[r2SCAN + SOC] C12H9BrN4O (P-1): valence-band spin splitting = 0.00 meV, valence-band spin-splitting constant = 0.00 eV Å, spin splitting of the conduction band = 0.00 meV, k-linear conduction-band spin-splitting coefficient = 0.00 eV Å
[r2SCAN+U] SrAmVO4 (I4mm): nearest-neighbour bond length d(V–O) = 1.91 Å, nearest-neighbour bond length d(Am–O) = 2.35 Å, nearest-neighbour bond length d(Sr–O) = 2.41 Å
[r2SCAN] trigonal Ga4 K2 O7 (P3̄1m): effective mass of holes in the a–b plane = 2.1 m_0, c-axis hole effective mass = 6.8 m_0
[r2SCAN+rVV10] triclinic C₁₅H₁₁IO₂S (P1̄): conduction-band effective mass = 4.90 m_0
[r2SCAN] tetragonal F6 Pb2 Zn1 (P4₂/ncm): formation enthalpy = -2.6 eV/atom
[HSE06] monoclinic Ag5 F5 O1 (C2/m): calculated bandgap energy = 0.8 eV
[r2SCAN] monoclinic Be2 Lu3 Si4 (C2/m): L* (CIELAB colour) = 79, CIELAB a* = -4, yellowness (b*) = 2, C* value in CIELAB color space = 5
[r2SCAN+rVV10] Th3P4-type La₃Se₄: V_zz at the La nucleus = 4.45 ×10²¹ V/m², η_Q(La) = 0.00, modulus of the lanthanum nuclear quadrupole coupling e²Qq/h = 22.2 MHz, frequency of the uppermost La NQR line = 4.75 MHz, V_zz at the Se nucleus = 2.83 ×10²¹ V/m², η_Q(Se) = 0.00